| Compound | Space group | Case | Functional | Remark | Result | measured |
|---|---|---|---|---|---|---|
| SnGe2 | P3m1 | neutral Ge vacancy (next to 4 Ge), 24-atom cell | DFT (LDA) | - | DOS within ~0.4 eV of EF 0.265 states/eV per atom | - |
| Au3AsS3 | R3c | - | DFT (LDA) | doubtful | conduction-band effective mass 0.29 m_e | - |
| Na4Ta3SbO12 | P-1 | - | SevenNet-0 (machine-learned potential) | - | E_f -2.42 eV/atom | - |
| rhombohedral Al2NP | #160 | (11-20) surface, film thickness 5.2 Å | DFT-HSE06 | - | electron affinity 4.08 eV | - |
| Sb2SeTe2 | R3m | sheet, 3 layers | r2SCAN+D4 | doubtful | E_vac − E_VBM 4.21 eV | - |
| Bi3SbO2S4 | - | sheet | HSE06+D3(BJ) | - | calculated band gap 2.71 eV | - |
| 1T-NiTe2 | P-3m1 | (10-10) surface, 6.6 Å film | DFT-PBEsol | doubtful | DOS within ~0.2 eV of EF 0.320 states/eV per atom | - |
| wurtzite AlAs | - | (10-10) surface, film thickness 7.0 Å | DFT-PBE | - | average nearest-neighbour interatomic distance 2.427 Å; extent of the slab's atomic coordinates along the surface normal 5.189 Å; minimum interatomic distance 2.385 Å | - |
| yellow TlI | - | - | HSE06@PBE | - | calculated band gap 2.53 eV | band gap 2.79 eV |
| Al4AsP3 | P-43m | - | DFT-PBE | doubtful: it includes the strain energy of another functional's geometry | ΔH_mix relative to AlAs (F-43m) and AlP (F-43m) 6.992 meV/atom | - |
| monoclinic Ti4Zr3N7 | #12 | neutral N vacancy defect (site 4 of 4), 42-atom cell, chemical potentials of the pure elements | DFT-PBEsol | - | E_f 3.11 eV | - |
| monoclinic CoZr2P | #11 | - | DFT-PBE | - | minimum interatomic distance 2.318 Å | - |